When LaCrSbO6 [Cc, no. 9] is calculated with HSE, the theoretical bandgap energy is 2.80 eV. We ran r²SCAN on Li2TcO3 [C2/c, no. 15] and found that its hole effective mass at 3° from the a* axis is 3.9 m_0 and its hole band mass in a direction inclined at 3° to [001] is 9.5 m_0. When Ba2Pd5B4 [C2/m] is calculated with r²SCAN, the Drude plasma energy ħΩ_p is 2.96 eV, the RMS Fermi velocity is 4.24 ×10⁵ m/s, the figure of merit ρ0λ is 26.7 ×10⁻¹⁶ Ω m², the min. plasma freq. is 1.39 eV, the maximum plasma energy ħω_p is 3.98 eV and the electrical resistivity times electron mean free path (ρ·λ) for transport along the best axis is 16.3 ×10⁻¹⁶ Ω m². When LiMgPO4 [Pnma] is calculated with r²SCAN + spin-orbit coupling, the bandgap (r2SCAN, SOC included) is 6.48 eV.